We ran r2SCAN+U on RhCoLa2O6 (#14) and found that its E_form is -2.52 eV/atom.

We ran r2SCAN+rVV10 on SnGaLiSe4 (#82) and found that its E_form is -0.76 eV/atom.

We ran DFT (r2SCAN) on CuY8 (#189) and found that its E_form is -0.03 eV/atom.

When PrGeSi (#74) is calculated with DFT (r2SCAN), the E_form is -0.65 eV/atom.

When FrCeCdSe3 (Cmcm) is calculated with r2SCAN+rVV10, the E_form is -1.59 eV/atom.

When ScCuCaS3 (#62) is calculated with DFT (r2SCAN), the E_form is -1.76 eV/atom.

We ran DFT (r2SCAN) on Ga2Zn4Y (#65) and found that its E_form is -0.33 eV/atom.

When Cs4Mo5O15(P2O7) (C2221) is calculated with DFT (r2SCAN), the E_form is -2.30 eV/atom.

We ran DFT (r2SCAN) on SnY3CN (#164) and found that its E_form is -1.02 eV/atom.

When Tl-2201 (Tl-2201) (#139) is calculated with r2SCAN+U, the E_form is -1.67 eV/atom.

When AgAlCr4Te8 (F-43m) is calculated with r2SCAN+rVV10, the E_form is -0.44 eV/atom.

We ran DFT (r2SCAN) on TlNaP2O7 (#2) and found that its E_form is -2.08 eV/atom.